First-principles data

In2Sn5 in R-3m, no. 166 was studied in r²SCAN, where its imaginary part of the interband dielectric function at 0.5 eV equals 145, its imaginary part of the interband dielectric function at 0.75 eV equals 74, its imaginary part of the interband dielectric function at 1 eV equals 56, its imaginary part of the interband dielectric function at 1.25 eV equals 39, its imaginary part of the interband dielectric function at 1.5 eV equals 31 and its imaginary part of the interband dielectric function at 2 eV equals 24.